Relaxed structures from a DFT study of these cases:
- an O vacancy with 2 N in place of 2 O beside it near the interface of orthorhombic HfO2(100) on amorphous SiO2
- an O vacancy near the interface of orthorhombic HfO2(100) on amorphous SiO2

They can include metastable forms and reference structures, such as a clean host or a free molecule. Learned potentials proposed many of the starting structures, and made any amorphous part.

A periodic cell (Hf50N2O171Si37, charge -2), relaxed in r2SCAN:
260
Lattice="11.2608 0 0 0.0512 11.2991 0 0 0 25.829" pbc="T T T"
O 9.639 7.967 0.004
O 11.158 10.214 0.023
O 6.695 1.064 0.127
O 2.869 6.015 0.136
O 9.264 1.871 0.244
O 4.931 7.635 0.206
O 0.344 6.763 0.31
O 7.233 8.843 0.267
O 4.857 4.139 0.4
O 2.439 10.921 0.379
Hf 9.071 4.099 0.938
Hf 2.396 1.833 0.951
Hf 1.092 4.96 0.982
Hf 3.541 9.312 1.121
Hf 11.25 8.57 1.188
Hf 5.867 2.783 1.342
Hf 4.611 5.869 1.281
Hf 6.809 10.689 1.265
Hf 10.417 0.606 1.431
Hf 8.192 7.368 1.402
O 8.759 10.693 1.73
O 4.222 1.579 1.768
O 10.864 3.656 1.818
O 6.554 6.168 1.852
O 1.85 8.404 1.883
O 0.951 1.069 2.44
O 7.67 3.299 2.392
O 2.01 3.374 2.42
O 5.321 10.028 2.396
O 8.859 5.569 2.549
O 9.895 7.882 2.547
O 3.191 5.541 2.629
O 4.151 7.851 2.629
O 6.46 1.001 2.705
O 10.992 10.179 2.663
O 0.711 6.078 2.924
O 5.288 3.979 3.009
O 7.485 8.608 2.982
O 3.021 10.643 2.995
O 9.761 1.602 3.095
Hf 4.603 0.495 3.61
Hf 0.262 2.821 3.613
Hf 7.039 5.075 3.634
Hf 2.423 7.279 3.619
Hf 9.25 9.633 3.721
Hf 7.92 1.786 4.016
Hf 3.417 4.038 4.01
Hf 10.262 6.256 4.018
Hf 5.637 8.536 3.961
Hf 1.263 10.815 3.98
O 3.473 1.941 4.425
O 5.794 6.468 4.447
O 10.287 4.192 4.491
O 1.241 8.722 4.483
O 8.06 11.026 4.498
O 0.501 1.263 5.005
O 7.266 3.532 5.029
O 9.524 8.053 5.04
O 5.041 10.291 4.998
O 2.736 5.779 5.092
O 1.661 3.517 5.182
O 8.433 5.78 5.178
O 3.908 8.027 5.206
O 10.684 10.311 5.246
O 6.149 1.263 5.275
O 9.122 1.98 5.739
O 4.647 4.21 5.699
O 0.174 6.483 5.702
O 6.908 8.754 5.665
O 2.456 11.017 5.694
Hf 2.286 1.778 6.27
Hf 9.06 4.045 6.29
Hf 4.557 6.301 6.259
Hf 0.072 8.574 6.271
Hf 6.83 10.826 6.278
Hf 10.319 0.597 6.626
Hf 5.832 2.833 6.649
Hf 8.075 7.371 6.6
Hf 3.637 9.617 6.603
Hf 1.355 5.089 6.659
O 4.116 1.669 7.129
O 10.897 3.913 7.128
O 6.398 6.143 7.071
O 1.911 8.485 7.123
O 8.652 10.719 7.128
O 0.845 1.093 7.581
O 9.871 7.89 7.613
O 5.392 10.167 7.607
O 7.617 3.376 7.682
O 3.156 5.606 7.657
O 8.737 5.631 7.798
O 4.296 7.897 7.771
O 11.011 10.13 7.821
O 6.511 1.11 7.907
O 1.993 3.341 7.856
O 0.758 6.198 8.327
O 7.493 8.464 8.314
O 9.738 1.684 8.389
O 5.24 3.866 8.396
O 3.062 10.7 8.368
Hf 4.739 0.586 8.924
Hf 0.203 2.833 8.925
Hf 6.905 5.158 8.909
Hf 2.55 7.368 8.852
Hf 9.201 9.649 8.896
Hf 10.152 6.367 9.169
Hf 1.224 10.704 9.203
Hf 7.912 1.867 9.332
Hf 3.42 3.977 9.337
Hf 5.67 8.594 9.304
O 10.236 4.27 9.743
O 5.653 6.49 9.658
O 1.229 8.643 9.7
O 3.485 1.887 9.884
O 8.198 11.156 9.872
O 0.567 1.157 10.099
O 2.7 5.776 10.19
O 9.503 8.089 10.203
O 5.185 10.396 10.185
O 7.271 3.653 10.38
O 8.355 5.9 10.375
O 3.881 8.102 10.399
O 10.676 10.242 10.374
O 1.583 3.482 10.512
O 6.141 1.413 10.567
O 4.581 4.224 11.025
O 11.157 6.476 10.997
O 6.943 8.856 10.969
O 9.13 2.14 11.106
O 2.229 10.77 11.147
Hf 2.187 1.515 11.462
Hf 9.044 4.211 11.455
Hf 4.269 6.377 11.496
Hf 0.263 8.435 11.512
Hf 6.705 10.895 11.634
Hf 10.054 0.365 11.664
Hf 1.31 5.29 11.811
Hf 8.187 7.483 11.83
Hf 5.92 3.022 12.068
O 6.265 6.234 12.144
O 10.835 3.964 12.433
N 1.98 7.748 12.441
Hf 3.265 9.437 12.526
O 8.471 10.996 12.486
O 0.37 1.499 12.619
O 3.575 1.153 12.825
O 9.852 8.162 12.866
O 10.984 10.296 12.948
O 8.772 5.751 12.953
O 6.127 1.236 13.096
O 1.993 3.378 13.12
O 5.176 10.353 13.054
O 7.55 3.703 13.195
Si 0.393 2.938 13.344
O 4.524 7.525 13.316
O 4.673 3.504 13.549
O 7.213 8.127 13.541
Si 6.06 7.037 13.586
Si 4.773 0.529 13.726
O 0.882 5.754 13.708
Si 2.315 6.522 13.939
Si 10.26 9.288 13.994
Si 7.868 5.049 14.124
Si 3.253 3.798 14.216
N 2.627 10.051 14.204
O 6.522 5.848 14.63
O 11.153 2.809 14.826
O 3.167 5.287 14.759
O 0.197 8.791 14.932
O 9.059 9.622 15.049
O 2.39 7.538 15.225
Si 1.81 9.052 15.237
O 4.681 0.835 15.339
O 2.888 2.723 15.404
O 8.777 4.938 15.465
O 0.317 0.37 15.955
Si 11.087 1.886 16.133
Si 4.061 2.035 16.263
O 9.42 7.383 16.411
O 9.51 1.805 16.49
O 5.114 3.263 16.515
Si 9.087 8.973 16.541
Si 9.408 5.796 16.698
O 1.66 9.581 16.82
O 10.825 5.107 17.091
Si 0.419 10.544 17.146
O 0.628 2.709 17.274
O 7.645 9.149 17.332
O 7.509 3.151 17.41
O 10.247 9.768 17.371
O 3.584 1.592 17.777
Si 8.756 2.256 17.831
Si 6.034 3.644 17.772
Si 11.132 3.87 18.1
O 8.611 5.595 18.083
O 6.068 5.212 18.205
O 0.558 0.154 18.494
O 8.243 0.934 18.587
O 9.794 3.147 18.712
Si 6.996 8.929 18.814
O 5.529 2.773 19.04
Si 7.343 5.857 19.005
O 5.382 9.018 19.11
Si 4.17 1.93 19.265
O 0.784 4.339 19.324
O 7.325 7.431 19.289
O 1.299 6.925 19.668
O 7.657 10.006 19.821
Si 8.395 0.098 19.947
O 4.555 0.565 20.027
O 0.614 9.414 19.967
Si 0.248 10.968 19.984
O 9.96 11.1 20.324
O 3.27 2.743 20.371
O 7.5 5.126 20.438
Si 1.206 5.467 20.361
Si 1.538 8.264 20.547
O 3.078 8.743 20.475
Si 4.686 8.806 20.576
O 2.667 5.183 20.965
O 0.963 0.515 21.11
O 7.843 1.014 21.133
O 5.103 4.403 21.199
O 5.216 7.47 21.325
Si 3.588 3.959 21.43
Si 4.636 0.229 21.616
O 0.187 5.538 21.624
O 5.12 9.982 21.612
Si 6.599 4.682 21.699
O 0.975 7.991 22.05
O 3.228 0.403 22.33
O 7.236 3.335 22.296
O 5.65 1.193 22.431
Si 7.17 1.735 22.373
Si 1.67 0.691 22.536
O 6.504 5.826 22.843
Si 0.426 6.645 22.794
Si 5.458 7.066 22.876
O 3.401 3.695 23.024
O 1.409 2.173 23.132
O 4.072 6.72 23.61
O 1.204 10.909 23.637
O 8.01 1.378 23.717
O 10.33 6.749 23.654
O 6.15 8.277 23.721
O 1.608 6.257 23.804
Si 2.534 2.864 24.124
Si 2.811 6.978 24.637
O 3.324 1.734 24.939
O 2.641 8.501 25.141
Si 7.885 1.902 25.224
Si 10.143 6.419 25.25
Si 5.853 8.691 25.239
Si 1.137 11.067 25.23
O 1.887 3.58 25.482
O 10.642 4.776 25.5
O 7.41 3.406 25.583
O 5.18 10.111 25.629
O 0.581 1.236 25.746
O 8.594 5.872 25.784

A periodic cell (Hf50N2O171Si37, charge -1, net moment 1 μB), relaxed in r2SCAN:
260
Lattice="11.2608 0 0 0.0512 11.2991 0 0 0 25.829" pbc="T T T"
O 9.653 7.98 0.012
O 11.165 10.221 0.03
O 6.708 1.081 0.133
O 2.891 6.015 0.135
O 4.948 7.636 0.206
O 9.275 1.908 0.294
O 0.362 6.778 0.318
O 7.246 8.849 0.263
O 4.861 4.14 0.4
O 2.45 10.915 0.384
Hf 2.399 1.836 0.959
Hf 9.086 4.122 0.953
Hf 1.112 4.979 0.988
Hf 3.553 9.294 1.088
Hf 11.254 8.58 1.197
Hf 5.875 2.795 1.347
Hf 4.622 5.868 1.282
Hf 6.807 10.694 1.256
Hf 10.425 0.611 1.437
Hf 8.198 7.381 1.401
O 8.757 10.704 1.741
O 4.225 1.596 1.785
O 10.876 3.684 1.839
O 6.566 6.173 1.852
O 1.863 8.417 1.875
O 0.951 1.078 2.45
O 7.672 3.315 2.41
O 2.016 3.374 2.442
O 5.322 10.044 2.399
O 3.176 5.55 2.61
O 8.867 5.583 2.563
O 4.162 7.86 2.632
O 9.892 7.899 2.555
O 6.466 1.01 2.707
O 10.996 10.19 2.671
O 0.713 6.107 2.931
O 5.285 4.01 3.006
O 7.482 8.62 2.991
O 3.025 10.661 3.02
O 9.767 1.613 3.11
Hf 4.604 0.506 3.611
Hf 0.262 2.83 3.616
Hf 7.041 5.092 3.634
Hf 2.426 7.295 3.611
Hf 9.243 9.656 3.716
Hf 7.917 1.804 4.011
Hf 3.417 4.052 3.998
Hf 10.267 6.277 4.016
Hf 5.637 8.55 3.965
Hf 1.269 10.827 3.984
O 5.799 6.488 4.447
O 3.482 1.95 4.455
O 10.303 4.213 4.51
O 1.238 8.737 4.48
O 8.053 11.044 4.516
O 0.505 1.277 5.021
O 7.265 3.549 5.034
O 9.523 8.072 5.044
O 5.04 10.308 5.031
O 2.736 5.788 5.067
O 1.669 3.521 5.201
O 8.438 5.797 5.187
O 3.915 8.037 5.223
O 10.672 10.335 5.245
O 6.132 1.286 5.273
O 9.118 2.007 5.742
O 4.65 4.228 5.694
O 0.175 6.504 5.707
O 6.909 8.774 5.684
O 2.455 11.026 5.717
Hf 2.298 1.785 6.275
Hf 9.065 4.065 6.285
Hf 4.56 6.309 6.257
Hf 0.068 8.595 6.26
Hf 6.815 10.856 6.274
Hf 10.319 0.63 6.611
Hf 5.831 2.857 6.646
Hf 1.351 5.094 6.63
Hf 8.087 7.385 6.587
Hf 3.64 9.618 6.623
O 6.411 6.172 7.066
O 1.905 8.499 7.112
O 8.643 10.762 7.136
O 4.11 1.713 7.197
O 10.886 3.94 7.154
O 0.84 1.112 7.588
O 3.132 5.622 7.606
O 9.872 7.914 7.625
O 7.607 3.411 7.681
O 5.415 10.175 7.687
O 8.763 5.651 7.819
O 4.266 7.909 7.816
O 10.996 10.16 7.801
O 6.511 1.125 7.885
O 1.965 3.358 7.893
O 0.753 6.219 8.311
O 7.506 8.501 8.317
O 9.73 1.747 8.396
O 5.242 3.928 8.384
O 3.069 10.732 8.351
Hf 2.499 7.337 8.834
Hf 0.174 2.878 8.945
Hf 6.934 5.179 8.893
Hf 9.17 9.704 8.857
Hf 4.742 0.595 8.956
Hf 1.227 10.796 9.121
Hf 10.189 6.397 9.191
Hf 7.873 1.916 9.326
Hf 3.43 3.934 9.33
Hf 5.704 8.617 9.303
O 5.708 6.56 9.623
O 1.265 8.731 9.665
O 10.294 4.353 9.842
O 3.447 1.867 9.928
O 8.261 11.23 9.911
O 0.554 1.2 10.098
O 2.734 5.721 10.133
O 9.594 8.147 10.219
O 10.67 10.32 10.309
O 7.269 3.692 10.373
O 8.393 5.968 10.379
O 4.98 10.351 10.355
O 6.082 1.399 10.455
O 3.804 8.047 10.463
O 1.575 3.481 10.601
O 6.96 8.909 10.907
O 4.61 4.186 11.01
O 0.135 6.646 10.983
O 9.084 2.198 11.128
O 2.228 10.799 11.072
Hf 4.399 6.24 11.427
Hf 0.145 8.704 11.385
Hf 2.118 1.549 11.496
Hf 8.962 4.269 11.493
Hf 9.935 0.413 11.614
Hf 6.652 11.053 11.75
Hf 8.214 7.579 11.812
Hf 1.24 5.238 11.862
Hf 3.552 9.448 11.997
O 6.355 6.336 12.12
Hf 5.868 2.986 12.249
O 10.746 3.996 12.524
O 8.49 10.899 12.5
O 0.242 1.497 12.609
N 2.946 5.899 12.753
O 9.914 8.187 12.842
O 11.035 10.307 12.853
O 3.365 1.112 12.995
O 6.369 1.302 12.967
O 8.764 5.846 12.957
O 4.638 7.824 13.029
O 5.068 10.481 13.021
O 7.465 3.85 13.229
O 1.836 3.329 13.258
Si 0.234 2.89 13.407
Si 6.075 7.248 13.494
O 7.273 8.289 13.496
O 4.516 3.484 13.644
O 0.711 5.931 13.775
Si 10.364 9.3 13.957
N 2.843 9.992 14.028
Si 3.968 11.256 14.029
Si 7.797 5.21 14.116
Si 2.228 6.178 14.273
Si 3.102 3.579 14.38
O 6.461 6.066 14.591
O 0.401 8.782 14.75
O 10.953 2.711 14.874
O 2.572 7.505 15.127
Si 1.987 9.017 15.086
O 9.243 9.634 15.081
O 2.788 4.935 15.19
O 4.465 0.534 15.471
O 2.766 2.412 15.472
O 8.685 5.02 15.451
O 0.408 0.336 15.947
Si 11.025 1.787 16.189
Si 3.974 1.818 16.357
O 9.528 7.382 16.407
O 5.032 3.065 16.481
O 9.486 1.544 16.63
Si 9.24 8.973 16.574
O 1.887 9.588 16.636
Si 9.403 5.798 16.678
O 10.789 5.037 17.039
Si 0.635 10.487 17.103
O 0.546 2.644 17.316
O 7.465 3.093 17.273
O 7.811 9.187 17.376
O 10.488 9.682 17.356
Si 5.988 3.568 17.681
Si 8.652 2.191 17.846
O 3.551 1.469 17.895
Si 11.045 3.834 18.104
O 6.044 5.155 18.055
O 8.598 5.597 18.051
O 0.912 -0.001 18.473
O 7.977 1 18.694
O 9.684 3.131 18.687
Si 7.075 8.933 18.828
Si 7.28 5.814 18.913
O 5.501 2.789 19.012
O 5.465 9.12 19.138
O 7.241 7.386 19.202
Si 4.192 1.898 19.331
O 0.68 4.344 19.324
O 1.293 6.925 19.667
Si 8.429 0.094 19.947
O 7.824 9.924 19.87
Si 0.352 10.962 19.927
O 10.013 0.011 19.969
O 4.679 0.582 20.112
O 0.538 9.382 20.084
O 7.424 5.079 20.34
O 3.257 2.693 20.41
Si 1.166 5.46 20.35
O 3.091 8.768 20.388
Si 1.56 8.256 20.558
Si 4.704 8.829 20.565
O 2.628 5.137 20.932
O 0.993 0.493 21.114
O 5.069 4.372 21.201
O 7.989 0.851 21.28
O 5.207 7.47 21.298
Si 3.555 3.937 21.44
Si 6.583 4.638 21.641
O 0.17 5.548 21.629
Si 4.686 0.218 21.693
O 5.096 9.954 21.671
O 1.096 7.949 22.085
O 7.256 3.285 22.192
O 3.262 0.446 22.36
Si 7.244 1.693 22.4
Si 1.692 0.69 22.542
O 5.735 1.13 22.518
O 6.519 5.797 22.777
Si 0.462 6.63 22.808
Si 5.475 7.041 22.844
O 3.376 3.707 23.04
O 1.401 2.165 23.143
O 4.093 6.697 23.593
O 1.229 10.903 23.643
O 10.366 6.775 23.665
O 6.177 8.234 23.713
O 8.089 1.438 23.759
O 1.625 6.201 23.825
Si 2.52 2.865 24.136
Si 2.835 6.955 24.622
O 3.319 1.739 24.951
O 2.668 8.483 25.122
Si 5.873 8.68 25.221
Si 1.148 11.068 25.233
Si 7.906 1.933 25.259
Si 10.161 6.435 25.255
O 1.883 3.579 25.503
O 10.654 4.792 25.514
O 7.416 3.432 25.612
O 5.199 10.103 25.609
O 0.587 1.235 25.755
O 8.608 5.889 25.789

A periodic cell (Hf50N2O171Si37), relaxed in r2SCAN:
260
Lattice="11.2608 0 0 0.0512 11.2991 0 0 0 25.829" pbc="T T T"
O 9.645 7.983 0.011
O 11.156 10.228 0.034
O 6.699 1.085 0.133
O 2.883 6.019 0.137
O 4.941 7.643 0.209
O 9.265 1.909 0.301
O 0.351 6.778 0.322
O 7.238 8.851 0.27
O 4.85 4.139 0.409
O 2.442 10.916 0.387
Hf 9.079 4.123 0.947
Hf 2.397 1.838 0.955
Hf 1.102 4.975 0.969
Hf 3.544 9.288 1.074
Hf 11.246 8.583 1.193
Hf 5.872 2.794 1.347
Hf 4.614 5.872 1.276
Hf 6.798 10.698 1.251
Hf 10.421 0.611 1.435
Hf 8.192 7.382 1.399
O 8.75 10.701 1.748
O 4.219 1.597 1.794
O 10.869 3.689 1.842
O 6.557 6.173 1.856
O 1.853 8.423 1.884
O 7.668 3.319 2.413
O 2.012 3.38 2.443
O 5.32 10.052 2.405
O 0.943 1.082 2.457
O 3.184 5.557 2.62
O 8.86 5.584 2.567
O 4.154 7.869 2.636
O 9.886 7.902 2.555
O 6.465 1.015 2.707
O 10.992 10.19 2.677
O 0.711 6.11 2.939
O 5.282 3.998 3.021
O 7.475 8.611 3.003
O 3.018 10.667 3.036
O 9.762 1.613 3.117
Hf 4.598 0.513 3.605
Hf 0.258 2.832 3.609
Hf 7.03 5.093 3.628
Hf 2.416 7.296 3.604
Hf 9.231 9.659 3.709
Hf 7.913 1.806 4.004
Hf 3.409 4.053 3.995
Hf 10.261 6.278 4.008
Hf 5.627 8.554 3.962
Hf 1.263 10.828 3.985
O 3.47 1.949 4.466
O 10.298 4.213 4.517
O 5.79 6.49 4.457
O 1.238 8.737 4.502
O 8.038 11.045 4.516
O 0.501 1.28 5.034
O 7.262 3.549 5.04
O 9.515 8.072 5.045
O 5.03 10.312 5.04
O 2.726 5.79 5.073
O 1.659 3.525 5.206
O 8.428 5.797 5.189
O 3.903 8.042 5.237
O 10.659 10.335 5.249
O 6.116 1.293 5.267
O 4.638 4.231 5.703
O 0.16 6.503 5.72
O 6.897 8.779 5.696
O 2.441 11.025 5.739
O 9.114 2.004 5.752
Hf 2.293 1.787 6.273
Hf 9.061 4.06 6.273
Hf 4.55 6.308 6.25
Hf 0.055 8.595 6.256
Hf 6.797 10.864 6.257
Hf 10.33 0.631 6.603
Hf 5.827 2.863 6.637
Hf 1.341 5.093 6.625
Hf 8.075 7.381 6.57
Hf 3.633 9.621 6.625
O 6.396 6.176 7.077
O 8.635 10.769 7.121
O 4.104 1.714 7.207
O 10.876 3.936 7.171
O 1.883 8.521 7.16
O 0.842 1.11 7.611
O 3.118 5.628 7.614
O 9.848 7.916 7.631
O 7.602 3.411 7.688
O 5.408 10.182 7.7
O 8.745 5.645 7.814
O 4.257 7.914 7.829
O 11 10.151 7.803
O 6.505 1.132 7.871
O 1.958 3.36 7.895
O 0.739 6.233 8.321
O 7.494 8.5 8.326
O 9.731 1.717 8.415
O 5.233 3.929 8.391
O 3.072 10.729 8.379
Hf 2.493 7.339 8.831
Hf 9.131 9.731 8.811
Hf 4.741 0.614 8.944
Hf 0.174 2.862 8.946
Hf 6.914 5.179 8.892
Hf 1.233 10.779 9.132
Hf 10.16 6.363 9.162
Hf 7.864 1.921 9.308
Hf 3.416 3.947 9.325
Hf 5.703 8.619 9.293
O 5.694 6.57 9.635
O 10.28 4.341 9.834
O 1.288 8.716 9.784
O 3.444 1.874 9.934
O 8.172 11.211 9.886
O 0.566 1.174 10.13
O 2.717 5.734 10.134
O 9.543 8.154 10.219
O 10.613 10.338 10.265
O 6.069 1.427 10.442
O 7.261 3.691 10.382
O 8.377 5.962 10.379
O 4.994 10.374 10.387
O 3.805 8.076 10.485
O 1.564 3.477 10.597
O 6.917 8.894 10.941
O 4.587 4.21 11.013
O 0.073 6.628 10.993
O 9.085 2.185 11.117
O 2.269 10.777 11.103
Hf 11.197 8.676 11.299
Hf 4.386 6.252 11.429
Hf 2.145 1.543 11.504
Hf 8.956 4.263 11.497
Hf 9.995 0.449 11.614
Hf 6.726 11.088 11.721
Hf 8.155 7.551 11.833
Hf 1.206 5.232 11.854
Hf 3.728 9.521 11.968
O 6.335 6.314 12.145
Hf 5.883 2.991 12.217
O 10.747 3.966 12.513
O 8.554 10.899 12.478
O 0.271 1.479 12.65
N 2.859 6.044 12.711
O 11.066 10.238 12.785
O 6.429 1.321 12.941
O 9.865 8.164 12.858
O 3.411 1.099 12.989
O 8.756 5.828 12.959
O 4.653 7.838 13.039
O 5.156 10.505 13.042
O 1.859 3.33 13.239
O 7.473 3.835 13.223
Si 0.255 2.893 13.422
Si 6.064 7.218 13.533
O 7.27 8.251 13.536
O 4.526 3.495 13.61
O 0.683 5.869 13.805
Si 10.38 9.281 13.942
N 2.885 9.961 13.966
Si 3.998 11.25 14.035
Si 7.8 5.184 14.129
Si 2.199 6.183 14.275
Si 3.127 3.568 14.37
O 6.452 6.024 14.609
O 0.445 8.759 14.68
O 10.979 2.732 14.889
O 2.83 4.944 15.14
O 2.573 7.497 15.137
Si 2.018 9.017 15.065
O 9.283 9.639 15.074
O 4.458 0.512 15.486
O 2.783 2.406 15.458
O 8.701 5.007 15.451
O 0.416 0.347 15.936
Si 11.035 1.797 16.2
Si 3.978 1.812 16.367
O 9.544 7.377 16.386
O 5.041 3.051 16.474
O 9.496 1.551 16.63
Si 9.263 8.968 16.571
O 1.912 9.618 16.591
Si 9.417 5.794 16.678
O 10.803 5.037 17.043
Si 0.655 10.498 17.092
O 0.56 2.645 17.328
O 7.47 3.088 17.274
O 10.524 9.667 17.337
O 7.837 9.188 17.369
Si 5.993 3.561 17.683
O 3.541 1.471 17.897
Si 8.661 2.193 17.851
O 8.602 5.598 18.043
Si 11.056 3.837 18.114
O 6.048 5.148 18.052
O 0.986 11.295 18.464
O 7.99 0.999 18.697
O 9.692 3.136 18.689
Si 7.093 8.935 18.825
Si 7.284 5.813 18.908
O 5.499 2.777 19.008
O 5.484 9.13 19.137
O 7.246 7.385 19.186
Si 4.186 1.895 19.337
O 0.695 4.347 19.329
O 1.315 6.927 19.669
Si 8.45 0.092 19.948
O 7.854 9.918 19.863
Si 0.373 10.961 19.922
O 10.036 0.022 19.957
O 4.661 0.573 20.111
O 0.551 9.38 20.073
O 7.428 5.084 20.337
O 3.256 2.694 20.416
Si 1.179 5.465 20.355
O 3.106 8.779 20.391
Si 1.576 8.26 20.559
Si 4.721 8.834 20.564
O 2.637 5.14 20.946
O 1.023 0.486 21.106
O 5.08 4.359 21.198
O 8.008 0.842 21.284
O 5.215 7.471 21.296
Si 3.564 3.937 21.444
Si 6.593 4.637 21.639
O 0.172 5.558 21.626
Si 4.694 0.216 21.694
O 5.122 9.955 21.671
O 1.106 7.955 22.087
O 7.278 3.287 22.185
O 3.276 0.428 22.383
Si 7.256 1.695 22.392
Si 1.705 0.683 22.542
O 5.742 1.144 22.501
O 6.516 5.792 22.779
Si 0.461 6.638 22.804
Si 5.477 7.039 22.841
O 3.389 3.708 23.046
O 1.415 2.159 23.142
O 4.091 6.704 23.594
O 1.224 10.904 23.644
O 10.365 6.782 23.663
O 6.18 8.229 23.717
O 8.089 1.438 23.761
O 1.618 6.203 23.829
Si 2.528 2.864 24.132
Si 2.831 6.955 24.617
O 3.324 1.743 24.961
O 2.659 8.482 25.128
Si 10.153 6.439 25.249
Si 5.87 8.681 25.219
Si 1.141 11.072 25.232
Si 7.9 1.935 25.256
O 1.879 3.578 25.498
O 10.646 4.792 25.509
O 7.41 3.434 25.615
O 5.195 10.105 25.61
O 0.583 1.239 25.76
O 8.602 5.892 25.791
